DFT results

Crystal  System  Theory  Deformation energy of the sheet [eV]
one Ir atom on unsupported monolayer h-BN with a di-vacancy defect  transition-state structure for through-plane migration across the sheet  r2SCAN+rVV10  1.42
single Cr atom on free-standing ML h-BN with an B-rich 5-7 tilt grain boundary (B-B bonds, misorientation 21.8°)  transition-state structure for through-plane migration across the sheet  r2SCAN+rVV10  4.84